MoBr4 adsorbed on Mo(110) precovered with 10.7 O per nm², 1.12 nm² cell; optB88-vdW//rev-vdW-DF2 (remark: the same calculation in rev-vdW-DF2 missed its lab check on clean surfaces; a bond is so stretched that an adsorbate may be little more than its pieces; the layer rearranges into a higher form than its reference, and a lower one may exist; it may split as it lands; the layer has a lower arrangement that the search missed); adsorption energy (negative if bound): -2.92 eV